DFT (r2SCAN) run on Mo substituted for Si at the coincidence interface of tetragonal MoSi2(110) and the O-terminated α-quartz SiO2(0001) surface, Γ = 1/1.59 nm⁻² (antisite atoms), 9:7 surface-cell registry, azimuthal rotation 19°, SiO2 strained 4.4% and 4% (remark: this method missed its lab check; an idealized interface, with no sites tried inside the SiO2; the partner has distorted; the fracture surfaces are metastable; the conductor would break within itself first; the bare oxygen-rich face may have a lower form) finished: Rice–Wang change in the work of separation per antisite atom on the MoSi2 fracture surface (negative if embrittling) = -0.32 eV, change in W_sep per unit area, antisite on the MoSi2 side after fracture = -0.03 J m⁻²
DFT (r2SCAN) run on substitutional Co (for Si) at the B20-CoSi/Ti (001)/(0001) coincidence interface, one antisite per 1.15 nm² of interface, 6:15 surface-cell match, rotation angle 0°, Ti under 3.4% and -0.5% in-plane strain (remark: this method missed its lab check; an idealized interface, with no sites tried inside the Ti; the partner has distorted; r2SCAN probably overstates its magnetism; a lower structure may exist; the host has moments that may be an artifact; the interface was relaxed in a higher electronic state; the conductor would break within itself first) finished: change in work of separation per antisite atom (Rice–Wang), antisite on the Ti fracture surface, negative for embrittlement = 1.16 eV, change in the work of separation per area (antisite atom on the Ti fracture surface) = 0.16 J/m²